DFT results

AlB3N2As2 (Pmm2) / rev-vdW-DF2 / longest center-to-vertex distance in the B coordination polyhedron 1.721 Å
MgSnZn2O4 (Cm) / MACE-MPA-0 (machine-learned potential) / formation energy from the elements -1.66 eV per atom